Calculated properties

Compound	System	Functional	Remark	net Ru deposition per ALD cycle at 100 °C [atoms/nm²]
ABC-type thermal ALD process EtCpRu(DMPD) → O2 → H2 for Ru on Ru(10-11)	doses: 10 Pa for 2 s then 100 Pa for 10 s then 100 Pa for 10 s, with 5 s purges, dmpd: 2,4-dimethylpentadienyl	a mean-field microkinetic model on optB88-vdW//rev-vdW-DF2 (worse than guessing on published processes)	this model missed its lab check; the model has no sink for the precursor's carbon, so any that stays limits growth; saturation is unsure, as dense layers rebuild the surface; no growth of Ru; that may be false, as this functional puts deposition too far uphill	0.00